r2SCAN+rVV10 gives monoclinic NaSCN·2H2O [C2/c, #15] a distance to the next valence band of 0.04 eV.